Simulation summary

1. monoclinic Ca2CoTeO6 (P2_1/c, monoclinic), neutral antisite calcium on the cobalt sublattice, 40-atom simulation cell: r2SCAN-L net spin magnetic moment per cell 9 μ_B, largest on-site spin moment 2.618 μ_B
2. orthorhombic MgSnO2 (Ama2, orthorhombic), nitrogen-on-oxygen substitution (next to 1 Mg and 3 Sn), 1/16 substitution: optPBE-vdW calculated maximum gap around the Fermi energy 1.665 eV, calculated energy gap between occupied and unoccupied states 0.104 eV
3. trigonal ZnO (P3m1, trigonal): B3PW91 calculated maximum gap around the Fermi energy 2.715 eV, calculated energy gap between occupied and unoccupied states 2.715 eV [measured: ZnO (phase not stated): band gap 3.2 eV (probably optical gap)]
4. rhombohedral Zn7S4Se3 (R3, rhombohedral), chlorine-on-selenium substitution, 1/6 substitution: DFT-PBEsol energy of substitution 1.36 eV
5. Mg2Rh5CoB2 (P4/mbm), neutral Mg vacancy, 40-atom cell: optPBE-vdW DOS within ~0.4 eV of E_F 0.629 states/eV per atom, degree of spin polarisation around E_F -31.81 %, net spin magnetic moment per cell 10.81 μ_B, largest on-site spin moment 1.993 μ_B
6. Fr2SnI4, (100) film, about 12 Å thick (on the ordered crystal's own axes), with Cl for the outermost I: DFT-HSE06 calculated E_g^dir 2.199 eV
7. monoclinic Ba3NF3(010) surface (P2_1/m, monoclinic), 6.0-Å-thick slab: DFT-HSE06 specific surface energy 0.49 J m⁻²
8. MgCdZnTe3, (010)-oriented film, ~9 Å thick, indexed on the ordered crystal's axes, outermost Te replaced by Se: DFT-HSE06 electron affinity χ 3.63 eV
9. SrCaSi (P31m), Zn substituting for Si (next to 6 Ca and 3 Sr), 1 in 9: HSEsol (remark: doubtful) calculated maximum gap around the Fermi energy 0.319 eV, calculated energy gap between occupied and unoccupied states 0.319 eV
10. orthorhombic Ni2VP3 (Pmc2_1, orthorhombic): DFT-HSE06 DOS within ~0.4 eV of E_F 0.274 states/eV per atom
11. orthorhombic AuInTe2 (Pccm, orthorhombic), free-standing 2D crystal, thickness of 2 layers: rVV10 electron affinity χ 4.56 eV
12. rhombohedral Ca2LaFeO6 (R-3, rhombohedral): DD-r2SCANH (remark: not the ground state) calculated maximum gap around the Fermi energy 2.325 eV, calculated energy gap between occupied and unoccupied states 2.325 eV, largest on-site spin moment 2.792 μ_B